First-principles data

At the Stillinger-Weber (force field) level, an atomically thin sheet of Mo2WS3Te3 (remark: doubtful: the cell and its end members may not have kept one structure) shows an E_mix (reference: WSTe and MoSTe sheets of the same type) of -0.006 meV/atom.